AlBN<sub>2</sub> (Pmn2<sub>1</sub>), biaxially strained by -1% in the (001) plane | DFT-r2SCAN | unit-cell parameter a 2.802 angstrom | b-axis length 4.966 angstrom | length of lattice vector c 4.547 angstrom | density ρ 3.454 g cm⁻³ | mean distance to the closest neighbouring atom 1.631 angstrom | shortest N nearest-neighbour distance 1.535 angstrom
ordered Hg<sub>0.5</sub>Zn<sub>0.5</sub>S (Cm) | DFT-PBEsol | transverse sound velocity v<sub>t</sub> of the polycrystalline aggregate 1.948 km/s | θ<sub>D</sub> from elastic constants 232.5 K
Na<sub>2</sub>HgBrCl<sub>3</sub> (Amm2) | DFT (LDA) (remark: doubtful) | m<sub>h</sub>* (harmonic average over directions) 1.328 m_e
SrPbFeTaO<sub>6</sub> (F-43m) | DFT-HSE06 (remark: not the ground state) | calculated band gap E<sub>g</sub> 3.0 eV
NaCdPSe<sub>4</sub> (I-4) | DFT-r2SCAN (remark: without LO-TO splitting) | highest optical phonon frequency at Γ 428 1/cm
KNaLi<sub>2</sub>Be<sub>4</sub>Sb<sub>2</sub>P<sub>2</sub> (Cm) | PBE0 (remark: doubtful: it includes the strain energy of another functional's geometry) | enthalpy of mixing ΔH<sub>mix</sub> from the C2/m end members KNaLi<sub>2</sub>Be<sub>4</sub>P<sub>4</sub> and KNaLi<sub>2</sub>Be<sub>4</sub>Sb<sub>4</sub> 30.33 meV per atom
PdAg<sub>5</sub> (Cmmm), biaxially strained by +2.4% in the (100) plane | DFT-HSE06 (remark: without LO-TO splitting) | highest optical phonon frequency at Γ 156 1/cm
K<sub>2</sub>SiCl<sub>6</sub> (Fm-3m) | DFT-PBEsol | static k value 8